First-principles data

With DFT (PBEsol), we obtain for a (010) slab of AlGa₂B₂P₅ (space group Cm) (5.3 Å thin film) a surface formation energy of 1.08 J m-2.
With DFT (PBEsol), we obtain for a (001) slab of potassium tetrachloridoferrate(III) (space group P2₁/c) (14.6 Å thin film) a surface formation energy of 0.05 J m-2.
With r²SCAN+D3(BJ)-ATM+SOC, we obtain for a (001) slab of AuPd₂Zr₂ (space group Cmcm) (7.3 Å thin film) (remark: doubtful: it includes the strain energy of another functional's geometry) a surface formation energy of 1.72 J m-2.
With PET-OMat-S (machine-learned potential), we obtain for a (101) slab of Al₄Fe₅W (space group P4/mmm) (8.5 Å thin film) a surface formation energy of 2.44 J m-2.
Calculations on the (10-10) surface of Mg3Y3PtSi2 (space group P-62m) (6.2 Å film) with SCAN+rVV10 (remark: doubtful: it includes the strain energy of another functional's geometry) yield a surface formation energy of 1.51 J m-2.
With DFT (PBEsol), we obtain for a (010) slab of SnAg₂RaS₄ (space group I222) (14.5 Å thin film) a surface formation energy of 0.28 J m-2.
Calculations on a (110) slab of Al₅Ni (space group P4/mmm) (7.9 Å thin film) with HSE06 hybrid DFT (remark: doubtful: it includes the strain energy of another functional's geometry) yield a surface formation energy of 1.24 J m-2.
Calculations on the (001) surface of BeTlBr3 (space group C2/m) (21.7 Å film) with GAM (remark: doubtful: it includes the strain energy of another functional's geometry) yield a surface formation energy of 0.05 J m-2.
With MACE-MPA-0 (machine-learned potential), we obtain for a (110) slab of Zn₂Ni₃W (space group P4/mmm) (5.6 Å thin film) a surface formation energy of 1.94 J m-2.
With DFT-LDA, we obtain for a (112̄0) slab of SnInAu₂ (space group R3m) (4.0 Å thin film) (remark: doubtful: it includes the strain energy of another functional's geometry) a surface formation energy of 0.91 J m-2.
With DFT (PBEsol), we obtain for a (110) slab of InZr₃C (space group C2/m) (8.4 Å thin film) a surface formation energy of 1.87 J m-2.
Calculations on a (101) slab of GaAuZr₄ (space group P4/mcc) (8.4 Å thin film) with BEEF-vdW (remark: doubtful: it includes the strain energy of another functional's geometry) yield a surface formation energy of 1.57 J m-2.